Relaxed structures from a DFT study of the gas-phase protolysis Ni(CH2CHCH2)2 + HI → Ni(CH2CHCH2)I + CH3CHCH2

They can include metastable forms and fragments. Learned potentials proposed many of the starting structures.

The products' complex (6 C, 11 H, 1 I and 1 Ni atoms, singlet), relaxed in ωB97X-D3(BJ):
19
pbc="F F F"
Ni 0.657 -0.143 -0.076
C 0.357 1.354 -1.396
H 0.832 0.893 -2.272
H -0.624 1.805 -1.573
C 1.155 1.797 -0.328
H 0.737 2.49 0.412
C 2.289 1.033 -0.006
H 2.87 0.552 -0.801
H 2.819 1.195 0.934
C -0.799 -1.513 -0.756
H -0.762 -1.369 -1.84
H -0.489 -2.486 -0.369
C -1.446 -0.61 0.043
H -1.916 0.259 -0.431
C -1.796 -0.835 1.487
H -2.886 -0.979 1.577
H -1.277 -1.713 1.895
I 1.806 -1.769 1.399
H -1.528 0.039 2.101
